{"formula": "ordered GeSe₀.₂₅S₀.₇₅", "sg": "P-1", "case": "point defect Auᵢ, alloy with an ordered atomic arrangement", "xc": "r2SCAN+rVV10", "shortest Au–S bond length, q = +1 [angstrom]": 2.31, "shortest Au–Ge bond length, q = -1 [angstrom]": 2.39}